Crystal & Space group & Case & Method & Result \\
\hline
Hf3TiIn & Imm2 & +3% uniaxial strain along [100] & TPSS & DOS within ~0.2 eV of EF 1.045 states/eV per atom \\
rhombohedral Al3RuTa2 & R-3m & on the lattice of Hf2RuAl3 & DFT-PBEsol & DOS within ~0.2 eV of EF 0.765 states/eV per atom; Drude ħω_p (rms average over x, y and z) 3.806 eV; ab-plane unscreened plasma frequency 4.033 eV; c-axis unscreened plasma energy 3.304 eV; direction-averaged ρλ 12.98 10⁻¹⁶ Ω m²; ρλ figure of merit for basal-plane transport 11.42 10⁻¹⁶ Ω m² \\